First-principles data

The point defect I$_\text{S}$ (site 2 of 3) in MgCd$_4$S$_5$ (I$\bar{4}$m2) (1 in 15) was studied in HSE06, where its calculated largest energy gap near the Fermi level equals 2.230 eV and its calculated energy separation between the highest filled and lowest empty states equals 0.000 eV.

A (110)-oriented surface of RuFe$_2$Al$_3$ (P4/mmm) (6.2 Å film) was studied in r²SCAN, where its DOS within ~0.2 eV of E$_F$ equals 0.702 states/eV per atom, its spin polarization ratio near the Fermi energy equals -55.70 % and its maximum local spin moment equals 2.511 μB.

Hf$_8$C$_3$N$_4$ (C2/m) was studied in PBEsol, where its DOS within ~0.4 eV of E$_F$ equals 0.238 states/eV per atom.

Within r²SCAN, the point defect Co$_\text{Rh}$ in NbRhNi$_4$ (F$\bar{4}$3m) (1 in 4) (remark: doubtful: two programs disagree under PBEsol) is found to have a DOS within ~0.4 eV of E$_F$ of 0.820 states/eV per atom, a net spin magnetisation per cell of 7.723 μB and a maximum local spin moment of 1.869 μB.

A (110)-oriented surface of Hf$_2$RuZn (P4/mmm) (13.6 Å film) was studied in rMS-RPBEl, where its DOS within ~0.2 eV of E$_F$ equals 0.500 states/eV per atom.

BeTe (F-43m) was studied in PBEsol, where its longitudinal wave velocity of the polycrystalline aggregate equals 4.723 km s⁻¹, its polycrystalline transverse sound velocity equals 2.819 km s⁻¹ and its Debye temperature Θ$_D$ from the average sound velocity equals 331.5 K.

A (100)-oriented surface of SrCuMnGe$_2$ (I$\bar{4}$m2) (6.3 Å film) was studied in PBEsol+DMFT, where its maximum PM-phase persistent d-shell moment equals 3.429 μB and its instantaneous d-shell moment (maximum over sites) equals 3.578 μB.

A two-dimensional (2D) nanosheet of In$_6$Ga$_2$TeSe$_7$ was studied in r²SCAN-L (remark: doubtful), where its ionization potential (IP) equals 5.9 eV.

Within vdW-DF2, a H_O center in double perovskite Ba₂MgUO₆ (1 of 18 replaced) (remark: doubtful: it includes the strain energy of another functional's geometry) is found to have a substitution energy E$_{sub}$ of 4.1 eV.

Within PBEsol, Cu$_2$ZnSiTe$_2$Se$_2$ (P1) is found to have a volume of 23 Å³ per atom.

The point defect Cu$_\text{i}^{0}$ in Mg$_2$Sc$_3$MnS$_8$ (R$\bar{3}$m) (28-atom cell) was studied in r²SCAN, where its largest host-atom relaxation distance equals 0.506 Å.

Within r²SCAN, the point defect V$_\text{C}^{0}$ in Ti$_3$AuC (Pm$\bar{3}$m) (40-atom cell) is found to have a DOS within ~0.4 eV of E$_F$ of 0.681 states/eV per atom.

The point defect N$_\text{O}$ (next to 1 Nb) in ZrNbO$_4$F (P222$_1$) (1 in 16) was studied in HSE06 (remark: doubtful), where its calculated largest energy gap near the Fermi level equals 2.201 eV.

The point defect Sn$_\text{Bi}$ (9-fold site) in Sr$_2$Bi$_3$ (C2/m) (1 in 15) was studied in PBEsol, where its substitution energy E$_{sub}$ equals 0.3 eV.

A (001)-oriented surface of Pt$_2$Pd$_2$Ni$_5$ (C2/m) (11.0 Å film) was studied in AM05, where its DOS within ~0.2 eV of E$_F$ equals 1.641 states/eV per atom, its spin polarization ratio near the Fermi energy equals -71.02 % and its maximum local spin moment equals 0.798 μB.

The point defect I$_\text{Se}$ (next to 1 Ag, 2 Ga and 1 Mg) in MgAgGaSe$_3$ (Cm) (8.33% I) was studied in HSE06, where its calculated largest energy gap near the Fermi level equals 1.004 eV and its calculated energy separation between the highest filled and lowest empty states equals 0.000 eV.

A (001)-oriented surface of NiCr$_2$S$_4$ (C2/m) (15.4 Å film) was studied in PBEsol, where its net magnetization equals 0.5 μB per atom.

The point defect Br$_\text{Te}$ in Hf$_5$Te$_4$ (I4/m) (1 in 12) was studied in r²SCAN, where its DOS within ~0.4 eV of E$_F$ equals 0.520 states/eV per atom.

Sn$_3$InGe$_{11}$C$_3$ (P1) (close pair) was studied in PBEsol, where its DOS within ~0.4 eV of E$_F$ equals 0.234 states/eV per atom.

PtSnMoS$_6$ (P312) was studied in PBEsol+DMFT, where its maximum PM-phase persistent d-shell moment equals 0.352 μB and its instantaneous d-shell moment (maximum over sites) equals 1.900 μB.

The point defect Te$_\text{Se}$ (site 1 of 3) in a sheet of Hf$_2$SSe$_3$ (1 in 18) was studied in HISS, where its conduction band minimum below the vacuum level equals 4.8 eV.

Within PBEsol, the point defect N$_\text{B}$ (next to 1 B and 2 C) in YB$_2$C (Pbam) (1 in 16) is found to have a substitution energy E$_{sub}$ of 1.3 eV.

Within MACE-MPA-0 (machine-learned potential), the point defect S$_\text{Se}$ in MoCu$_3$Se$_4$ (P$\bar{4}$3m) (1 in 16) is found to have a substitution energy E$_{sub}$ of -0.2 eV.

The (010) surface of Ti2TaNb3 (P-1) (5.3 Å film) was studied in HSE06 (remark: doubtful: it includes the strain energy of another functional's geometry), where its E$_{surf}$ equals 2.5 J m⁻².